Simulation summary

r2SCAN0 gives MgCd₃Se₂Te₂ (Cmm2, orthorhombic) (remark: doubtful) a k (589 nm) of 0.000. PET-MAD-S 1.6 (machine-learned potential) predicts that Rb₄BeAsP (Cm, monoclinic) has a mean atomic volume of 37.0 Å^3/atom.